{"compound": "osmium (Os)", "space_group": "P63/mmc", "system": "C diffusing interstitially", "method": "RPBE on rescaled r2SCAN geometries", "remark": "the same calculation in r2SCAN missed its lab check on diffusivities", "diffusion barrier along [001] without ZPE correction [eV]": 1.35, "Em along [001] (incl. r2SCAN ZPE) [eV]": 1.35}
{"compound": "IrO2", "space_group": "P42/mnm", "system": "B migration by the interstitial mechanism", "method": "r2SCAN+rVV10 on rescaled r2SCAN geometries", "remark": "not checked against measurements", "diffusion barrier along [001] without ZPE correction [eV]": 1.56, "Em along [001] (incl. r2SCAN ZPE) [eV]": 1.52}
{"compound": "tungsten carbide (WC)", "space_group": "P-6m2", "system": "He diffusing interstitially", "method": "r2SCAN+rVV10 on rescaled r2SCAN geometries", "remark": "not checked against measurements", "diffusion barrier along [001] without ZPE correction [eV]": 1.22, "Em along [001] (incl. r2SCAN ZPE) [eV]": 1.22}